Computed values

Task: estimate the optB88-vdW//rev-vdW-DF2 result for Ru(tmm)(CO)3 adsorbed on Ru(10-15) (tmm: trimethylenemethane) (remark: the same calculation in rev-vdW-DF2 missed its lab check on binding energies).
Answer: harmonic free energy of adsorption at 10 Pa (200 °C) -3.20 eV, harmonic free energy of adsorption at 10 Pa (300 °C) -2.90 eV and harmonic free energy of adsorption at 10 Pa (400 °C) -2.60 eV

Task: estimate the r2SCAN+rVV10//rev-vdW-DF2 result for AlH(CH3)Cl adsorbed on Al/Ni-terminated NiAl(110) (remark: the same calculation in rev-vdW-DF2 missed its lab check on binding energies).
Answer: harmonic free energy of adsorption at 10 Pa (200 °C) -0.95 eV, harmonic free energy of adsorption at 10 Pa (300 °C) -0.68 eV and harmonic free energy of adsorption at 10 Pa (400 °C) -0.42 eV

Task: estimate the rev-vdW-DF2 result for the MoO2Cl/Mo(111) adsorption system (remark: this method missed its lab check on binding energies).
Answer: harmonic free energy of adsorption at 10 Pa (200 °C) -5.43 eV, harmonic free energy of adsorption at 10 Pa (300 °C) -5.12 eV and harmonic free energy of adsorption at 10 Pa (400 °C) -4.81 eV

Task: estimate the r2SCAN+rVV10//rev-vdW-DF2 result for the C2H4–TiSi2(131) adsorption system (Strukturbericht C54 substrate, Si/Ti termination, Miller indices in the a < b < c setting) (remark: the same calculation in rev-vdW-DF2 missed its lab check on binding energies).
Answer: harmonic free energy of adsorption at 10 Pa (200 °C) -0.23 eV, harmonic free energy of adsorption at 10 Pa (300 °C) 0.04 eV and harmonic free energy of adsorption at 10 Pa (400 °C) 0.30 eV